DFT results

1. quartz (silica) (space group P3$_2$21), Cr-on-Si substitution, total magnetic moment 3 μB for q = -1 and 4 μB for q = -2, metastable configuration at q = -2: r²SCAN (remark: one charge would lose its carrier to a band; such values missed their lab check) Franck–Condon shift d$_{FC}$ in charge state -1, from the geometry of charge state -2 1.43 eV, Huang–Rhys factor in charge state -1, starting from the geometry of charge state -2 43, effective phonon frequency ħΩ for charge state -1 in the -1/-2 configuration coordinate diagram 28 meV, effective phonon frequency ħΩ for charge state -2 in the -1/-2 configuration coordinate diagram 28 meV, 0 K emission peak width (FWHM) for capture of a VBM hole by the -2 charge state 0.63 eV